Computed values

| Crystal | System | Theory | Remark | Result |
|---|---|---|---|---|
| β-Si3N4(0001) with 6.0 OH and 6.0 NH per nm², carrying the product of O-H* + Mo(MeCp)(CO)2(NO) → O-Mo(CO)2(NO)* + MeCpH | reaction Mo(CO)2(NO)* + H2 → MoH(CO)2(NO)* + H* (with that H on an atom that held the fragment), 1.50 nm² cell | r2SCAN+rVV10 | the precursor's own reaction is doubtful; the slab has a lower form | d$_{TS}$(H–N) of the bond formed in the reaction 1.25 Å; d$_{TS}$(Mo–H) of the bond formed in the reaction 1.85 Å; transition-state distance of the cleaved H-H bond 1.12 Å; lower bound on the imaginary frequency of the transition state 888 cm⁻¹ |
| amorphous HfO$_2$ surface with an OH density of 6.7 nm⁻² | reaction O-H* + Mo(NMe2)4 → O-Mo(NMe2)3* + HNMe2 (Mo(NMe2)4 = tetrakis(dimethylamido)molybdenum), 1.19 nm² cell | r2SCAN+rVV10 | its electronic state is in doubt; one patch of a glass that a learned potential made | d$_{TS}$(H–N) of the bond formed in the reaction 1.32 Å; d$_{TS}$(Mo–O) of the bond formed in the reaction 2.28 Å; O–H separation at the saddle point for the bond that breaks 1.18 Å; Mo–N separation at the saddle point for the bond that breaks 2.20 Å; lower bound on the imaginary frequency of the transition state 834 cm⁻¹; zero-point correction to the activation energy measured from the separated reactants 0.09 eV |
| amorphous RuO$_2$ film on Ru(0001) bearing 3.8 OH/nm² (model of the native oxide on Ru) | reaction O-H* + Ti(NMe2)4 → O-Ti(NMe2)3* + HNMe2 (Ti(NMe2)4 = tetrakis(dimethylamido)titanium), 1.57 nm² cell | r2SCAN+rVV10 | a structure isn't fully relaxed; one patch of a glass that a learned potential made | d$_{TS}$(H–N) of the bond formed in the reaction 1.52 Å; d$_{TS}$(Ti–O) of the bond formed in the reaction 1.96 Å; O–H separation at the saddle point for the bond that breaks 1.10 Å; Ti–N separation at the saddle point for the bond that breaks 2.07 Å; lower bound on the imaginary frequency of the transition state 578 cm⁻¹; zero-point correction to the activation energy measured from the separated reactants 0.09 eV |
| bare cubic TaN(100), distorted | reaction hexyne → C6H9* + H* (by C-H scission, with the H going to the surface's N; hexyne = 3-hexyne), 1.54 nm² cell | r2SCAN+rVV10 | a structure isn't fully relaxed; the ideal slab's distortion is peculiar to this cell | d$_{TS}$(H–N) of the bond formed in the reaction 1.29 Å; C–H separation at the saddle point for the bond that breaks 1.52 Å; lower bound on the imaginary frequency of the transition state 1376 cm⁻¹ |
| amorphous MoO3 with 4.1 OH per nm² (a model of molybdenum's native oxide), carrying the product of O-H* + Mo(NMe2)4 → O-Mo(NMe2)3* + HNMe2 | reaction Mo(NMe2)3* + H2 → MoH(NMe2)2* + HNMe2, 1.46 nm² cell | r2SCAN+rVV10 | its electronic state is in doubt; one patch of a glass that a learned potential made; the precursor's own reaction is doubtful | d$_{TS}$(H–N) of the bond formed in the reaction 1.33 Å; d$_{TS}$(Mo–H) of the bond formed in the reaction 1.89 Å; transition-state distance of the cleaved H-H bond 1.08 Å; Mo–N separation at the saddle point for the bond that breaks 2.09 Å; lower bound on the imaginary frequency of the transition state 1352 cm⁻¹; zero-point correction to the activation energy measured from the separated reactants 0.13 eV |